Crystal; Space group; Case; Functional; Remark; Result
cation–anion codoped Pca2₁ Hf0.5Zr0.5O2 (Sc on 3.12% of cation sites, F on 1.56% of anion sites); -; zero external stress, one special quasi-random Zr16Hf15ScO63F cell, domain-wall-free switching with interchange of the spacer and polar layers; r²SCAN; "not checked against measurements; another path to the same state is lower"; switching barrier 75.3 meV per formula unit
TaB2; P6/mmm; F trapped at a vacancy of B, F next to 1 B, including the vacancy's formation, F taken from F2 gas, removed B referred to the pure element; r²SCAN; "not checked against measurements; the real crystal is probably full of vacancies, unlike this ideal one"; "solution energy (without zero-point energy) 0.82 eV; solution energy (with zero-point energy) 0.87 eV"
bare tetragonal SrTiO3(001), SrO-ended; -; ordered monolayer of the phosphonic acid C6H7O3P (R-PO(OH)2 → RPO3H* + H*, R = phenyl, H* on a surface anion), grafting density 2.2 molecules/nm², 2 per simulation cell; rev-vdW-DF2; "protons moved, so the layer isn't quite the equation's product; includes a rearrangement of the surface"; "mean number of bonds to the surface 5 per molecule; mean bond length from the molecule's O to the surface's Sr 2.61 Å"
V_O with added H near the a-SiO2/a-InGaZnO4 interface; -; depth in a-InGaZnO4 = 3.1 Å, relative to interface 2; HSE; "one site in one model; a lower structure may be missing; the passivant doesn't stay bonded at the defect; an unsure charge correction; its depth differs with its charge; not checked against measurements"; passivation reaction energy (negative if exothermic) exchanging atoms with H2 molecules (Fermi level at mid-gap of amorphous InGaZnO4) -1.62 eV